DFT results

DFT (r2SCAN) run on BaLaRu2Ge2 (space group P4mm) finished: volume = 24.8 Å³ per atom
DFT (r2SCAN) run on Sr6PdCu (space group R-3) finished: volume = 44.2 Å³ per atom